Computed values

| crystal | symmetry | case | method | remark | ⁹¹Zr hyperfine interaction tensor eigenvalue closest to zero [MHz] | ⁹¹Zr principal hyperfine coupling constant of intermediate magnitude [MHz] | zirconium-91 principal hyperfine coupling (largest in magnitude) [MHz] |
|---|---|---|---|---|---|---|---|
| tetragonal zirconium silicate | I41/amd | V_O-V_O associate, charge -1, spin 1/2, about C2 symmetry, nucleus: Zr with 6 O at 2.23 to 2.32 Å, with the most spin | HSE | hardly checked against measurements for such a metal; this charge is never the stable one; much of the isotropic part may be the PAW potential's error; the isotropic part is numerically unsure by about 3 MHz; the orbital term is left out, and may be large; the isotropic part lacks core polarization | 97.5 | 106 | 172 |
| HfZrO4 | Pc | W on Hf's site next to interstitial H, polar orthorhombic phase, Hf and Zr in alternate (001) planes, charge -1, spin 1, about C1 symmetry, nucleus: Zr with 7 O at 2.04 to 2.26 Å, 3.41 Å from the atom with the most spin | HSE | hardly checked against measurements for such a metal; the isotropic part is numerically unsure by about 3 MHz; the isotropic part lacks core polarization | -6.06 | -6.82 | -7.75 |
| m-zirconia | - | Si_Zr-Ti_Zr associate, charge +1, spin 1/2, about C1 symmetry, nucleus: Zr with 7 O at 2.02 to 2.46 Å, 2.12 Å from the atom with the most spin | HSE | a lower, rearranged state exists; the isotropic part is numerically unsure by about 3 MHz; the isotropic part lacks core polarization | 11.8 | 12.8 | 14.5 |